First-principles data

Calculations on BaIr2As2 (I4/mmm, tetragonal) with r2SCAN+D3(BJ)-ATM+SOC (remark: doubtful: it includes the strain energy of another functional's geometry) yield a ΔEf of -0.74 eV/atom.
With LDA+U, we obtain for a barium manganese fluoride(010) slab (Cmc21, orthorhombic) (7.5 Å film) (remark: not the ground state) a net spin moment of 0.83 Bohr magnetons per atom.
With r2SCAN, we obtain for a Cr4Fe5(100) slab (I4/mmm, tetragonal) (8.3 Å film) (remark: doubtful) a mean NN distance of 2.466 angstrom, a vertical distance between the film's topmost and bottommost nuclei of 7.744 angstrom and a shortest interatomic distance of 2.425 angstrom.
Calculations on a sheet of Bi2Sb4Se4Te5 (Cm) (2 layers) with rVV10 (remark: doubtful) yield an E_vac − E_VBM of 5.01 eV.
Calculations on Hg8Zn4Se6Te3S3 (Cm, monoclinic) with Stillinger-Weber (force field) yield a transverse wave speed cT in a polycrystalline solid of 1.684 km s⁻¹ and a Debye temperature ΘD from the average sound velocity of 188.4 K.
Calculations on a sheet of Zr3TaSe7Te (Cm, monoclinic) (1 layer) with HSE06+D3(BJ) (remark: doubtful) yield an E_vac − EF of 5.03 eV.
With r2SCAN, we obtain for Mn substituting for Al in NiAs-type AlAs (P63/mmc) (1 in 18) a spin polarization around the Fermi energy of 20.36 %, a M_tot per cell of 3.587 μ_B and a max. atomic spin moment ms of 3.846 μ_B.
With HSE06, we obtain for As substituting for O in BaCu2O2 (I41/amd) (1 in 12) a calculated occupied-unoccupied gap of 1.028 eV, a M_tot per cell of 1 μ_B and a max. atomic spin moment ms of 0.232 μ_B.
Calculations on a sulfur-on-bromine substitution (site 1 of 3) in sodium tetrabromogallate (Pnma, orthorhombic) (1 in 16) with LDA yield a M_tot per cell of 1 μ_B and a max. atomic spin moment ms of 0.449 μ_B.
Calculations on a thallium-on-indium substitution (next to 8 In, 2 La and 2 Y) in LaYIn6 (P4/mmm, tetragonal) (1 in 24) with vdW-DF3-opt2 yield a DOS near EF (about ±0.4 eV) of 0.482 states/eV per atom.
With PBEsol, we obtain for Y3HfNi8 (R3m, rhombohedral) a DOS near EF (about ±0.4 eV) of 0.676 states/eV per atom.
With PBEsol, we obtain for the (11-20) surface of Ru3Ir (P-6m2) (8.1 Å film) an E_surf of 3.88 J/m^2.
Calculations on Zr3TiTa4Ge4 (Amm2) with r2SCAN yield a volumetric mass density of 10.11 g/cm3, a mean NN distance of 2.755 angstrom, a lattice parameter along the a axis of 5.454 angstrom, a cell length b of 5.453 angstrom, a c lattice constant of 14.76 angstrom and a Ti–neighbour distance averaged over the 5 closest atoms of 2.783 angstrom.
Calculations on a Ti2W(010) slab (P21/m, monoclinic) (4.5 Å film) with PBEsol yield an E_vac − EF of 4.44 eV.
Calculations on the (100) surface of CaTl2I4 (C2/m) (19.6 Å film) with HSE06 (remark: doubtful: the cells may differ in a second way, such as a distortion that only some of them made, so their differences needn't come from the stated change) yield a calculated band-gap energy of 3.53 eV.
Calculations on a GdPtSi(110) slab (I41md, tetragonal) (4.3 Å film) with HISS yield a DOS near EF (about ±0.2 eV) of 0.484 states/eV per atom, a spin polarization around the Fermi energy of 56.97 % and a max. atomic spin moment ms of 7.194 μ_B.
With PBEsol, we obtain for a phosphorus-on-tin substitution in zinc tin antimonide (I-42d, tetragonal) (1 in 8) (remark: doubtful) an energy of substitution of 0.97 eV.
Calculations on TaNi2Al3 (P4/mmm, tetragonal) with BEEF-vdW yield a DOS near EF (about ±0.4 eV) of 0.393 states/eV per atom.
Experimentally, H4NBr (solid, Pm-3m) has a formation enthalpy of -64 kcal/mol. With RPA@r2SCAN, we obtain for gamma-H4NBr (P4/nmm, tetragonal) a ΔEf of -0.53 eV/atom.
With HSE06, we obtain for a K2CdSnS4(100) slab (C2, monoclinic) (10.6 Å film) a mean NN distance of 2.605 angstrom, a vertical distance between the film's topmost and bottommost nuclei of 9.701 angstrom and a shortest interatomic distance of 2.318 angstrom.
With rev-vdW-DF2, we obtain for an In2Ga3As2Sb3(100) slab (Imm2, orthorhombic) (4.3 Å film) (remark: doubtful: it includes the strain energy of another functional's geometry) an E_surf of 0.47 J/m^2.
Calculations on a KCdBiCl6(11-20) slab (P312, trigonal) (6.9 Å film) with AM05 (remark: doubtful: it includes the strain energy of another functional's geometry) yield an E_surf of 0.17 J/m^2.
Calculations on the (10-11) surface of Mo6Cr7 (R-3m) (12.3 Å film) with HSE06 yield an E_vac − EF of 4.30 eV.
With r2SCAN+SOC, we obtain for a Ca2PtP(010) slab (Amm2, orthorhombic) (4.3 Å film) a DOS near EF (about ±0.2 eV) of 0.697 states/eV per atom.